DFT results

Within RPBE//rev-vdW-DF2, CH2OH adsorbed on Ir(111) precovered with 1.9 (Cp) per nm² (1.61 nm² cell) (remark: the same calculation in rev-vdW-DF2 missed its lab check on clean surfaces; the layer has a lower arrangement that the search missed; the clean surface's cell may differ in width) is found to have a change in adsorption energy relative to the clean surface (positive = weaker binding) of 0.25 eV.